Calculated properties

RuAsO4 (I41md) | PET-OMat-S (machine-learned potential) | lowest Γ-point phonon frequency excluding acoustic modes (imaginary reported as negative): 121.6 1/cm